DFT results

formula  symmetry  system  method  result  experimental value
Fe2CoAl  F-43m, #216  -  GGA-PBEsol  bulk resistivity at room temperature 12.0 μΩ cm  -
La2MgS4  Pnma, #62  T = 300 K  r²SCAN+rVV10  median free path ℓ of the phonons that carry heat 46 nm; median heat-carrier speed 2.0 km s⁻¹; median τ of heat-carrying phonons 21 ps  -
BaLaGaO4  P2_12_12_1, #19  T = 600 K  r²SCAN  a-axis κ_ph within one 100 nm crystallite 1.2 W m⁻¹ K⁻¹; b-axis lattice thermal conductivity of a single 100 nm grain 1.2 W m⁻¹ K⁻¹; intragrain lattice thermal conductivity along c for a grain size of 100 nm 1.2 W m⁻¹ K⁻¹  -
Sc2Se3  Fddd, #70  -  r²SCAN  ν of the strongest IR band 187 cm⁻¹; intensity of the strongest IR band 813 km/mol; total IR intensity 3069 km/mol; frequency of the highest polar LO mode 306 cm⁻¹  -
scheelite-type ZrGeO4  -  T = 600 K  r²SCAN  median free path ℓ of the phonons that carry heat 14 nm; median heat-carrier speed 3.6 km s⁻¹; median τ of heat-carrying phonons 3.3 ps  -
Lu2TiO5  Pnma, #62  T = 600 K  r²SCAN  size of cubic forces relative to harmonic forces in per cent for classical thermal motion 20; percentage contribution of four-phonon processes to the scattering of heat-carrying phonons 7; Wigner coherence term as a percentage of total κ_L 21  -
NpBr3  Cmcm  -  r²SCAN+rVV10  ΔH_f -1.94 eV/atom  NpBr3 (hexagonal, P63/m): formation enthalpy = -725 kJ/mol (298 K)
Ag2CdZn3Ga2S8  P1  -  HSE  electronic part of the relative permittivity (ε_el) 5.38; optical refractive index 2.32; birefringence δ 0.029; sub-bandgap reflectance 0.158; electronic contribution to the polarizability 48.1 Å³ per formula unit  -